Calculated properties

Crystal & Symmetry & Functional & net spin moment [Bohr magnetons per atom] \\
\hline
PdPt$_{2}$Ni$_{9}$ & P4/mmm & DFT (PBE) & 0.6 \\